Simulation summary

With B2GP-PLYP-D3(BJ)//ωB97X-D3(BJ), we obtain for the gas-phase dissociative electron attachment e⁻ + BCpMe2 → BMe2⁻ + Cp (remark: not checked against measurements) a thermodynamic threshold energy at 0 K of 3.69 eV.
Calculations on the gas-phase dissociative electron attachment e⁻ + GaMePh → GaPh⁻ + CH3 with CCSD(T)//ωB97X-D3(BJ) (remark: not checked against measurements) yield a thermodynamic threshold energy at 0 K of 1.16 eV.
With B2GP-PLYP-D3(BJ)//ωB97X-D3(BJ), we obtain for the gas-phase dissociative ionization e⁻ + Zr(OMe)4(NHMe2) → Zr(OMe)4⁺ + HNMe2 + 2 e⁻ (remark: not checked against measurements) a thermodynamic threshold energy at 0 K of 9.78 eV.
Calculations on the gas-phase dissociative electron attachment e⁻ + Co(acac)(CO) → Co(CO)⁻ + acac (acac: acetylacetonato) with B2GP-PLYP-D3(BJ)//ωB97X-D3(BJ) (remark: not checked against measurements) yield a thermodynamic threshold energy at 0 K of 4.13 eV.
Calculations on the gas-phase dissociative electron attachment e⁻ + ZnMe2(NCMe) → ZnMe(NCMe) + CH3⁻ (NCMe: acetonitrile) with CCSD(T)//ωB97X-D3(BJ) (remark: not checked against measurements) yield a thermodynamic threshold energy at 0 K of 3.15 eV.
Calculations on the gas-phase dissociative ionization e⁻ + Pt(CO)3(SMe2) → Pt(CO)2(SMe2)⁺ + CO + 2 e⁻ with ωB97M-V//ωB97X-D3(BJ) (remark: not checked against measurements) yield a thermodynamic threshold energy at 0 K of 7.93 eV.
With B2GP-PLYP-D3(BJ)//ωB97X-D3(BJ), we obtain for the gas-phase dissociative electron attachment e⁻ + Ni(CO)2(NCMe) → Ni(CO)2⁻ + MeCN (NCMe: acetonitrile) (remark: not checked against measurements; the double hybrid and the other functionals disagree; spin-contaminated) a thermodynamic threshold energy at 0 K of 2.43 eV.
With PBE0-D3(BJ)//ωB97X-D3(BJ), we obtain for the gas-phase dissociative electron attachment e⁻ + Fe(cod) → Fe⁻ + cod (cod: 1,5-cyclooctadiene) (remark: not checked against measurements) a thermodynamic threshold energy at 0 K of 0.85 eV.
Calculations on the gas-phase dissociative ionization e⁻ + Zr(NMe2)3(SMe) → Zr(NMe2)2(SMe) + NMe2⁺ (rearranged) + 2 e⁻ with B2GP-PLYP-D3(BJ)//ωB97X-D3(BJ) (remark: not checked against measurements) yield a thermodynamic threshold energy at 0 K of 9.71 eV.
Calculations on the gas-phase dissociative ionization e⁻ + SiCl2(SMe) → SiCl2 + SMe⁺ (rearranged) + 2 e⁻ with r²SCAN-D4//ωB97X-D3(BJ) (remark: not checked against measurements) yield a thermodynamic threshold energy at 0 K of 10.13 eV.
With r²SCAN-D4//ωB97X-D3(BJ), we obtain for the gas-phase electron-impact dissociative ionization e + Cr(C6H6)(CO)2 → Cr(CO)2⁺ + C6H6 + 2e (remark: not checked against measurements; a ground state's spin is unsure) a thermodynamic threshold energy at 0 K of 8.47 eV.
Calculations on the gas-phase dissociative electron attachment e⁻ + SbCl2(NHtBu) → SbCl2 + NHtBu⁻ with CCSD(T)//ωB97X-D3(BJ) (remark: not checked against measurements) yield a thermodynamic threshold energy at 0 K of 1.95 eV.
With ωB97M-V//ωB97X-D3(BJ), we obtain for the gas-phase dissociative ionization e⁻ + Cu(OH)(iPr-amd) → Cu(iPr-amd) + OH⁺ + 2 e⁻ (iPr-amd: N,N'-diisopropylacetamidinato) (remark: not checked against measurements; the double hybrid and the other functionals disagree) a thermodynamic threshold energy at 0 K of 16.14 eV.
With r²SCAN-D4//ωB97X-D3(BJ), we obtain for the gas-phase ion-pair formation e⁻ + Mg(NEtMe)2 → Mg(NEtMe)⁻ + NEtMe⁺ (rearranged) + e⁻ (remark: not checked against measurements) a thermodynamic threshold energy at 0 K of 7.08 eV.
Calculations on the dissociative ionization of the gas-phase tetrahydrofuran adduct WOCl4·thf by electron impact into O⁺, neutral WCl4·thf and 2 electrons (thf: tetrahydrofuran) with ωB97M-V//ωB97X-D3(BJ) (remark: not checked against measurements) yield a thermodynamic threshold energy at 0 K of 19.43 eV.
Calculations on the gas-phase ion-pair formation e⁻ + PCl2(hmds) → PCl(hmds)⁺ + Cl⁻ + e⁻ (hmds: bis(trimethylsilyl)amido) with B2GP-PLYP-D3(BJ)//ωB97X-D3(BJ) (remark: not checked against measurements) yield a thermodynamic threshold energy at 0 K of 6.18 eV.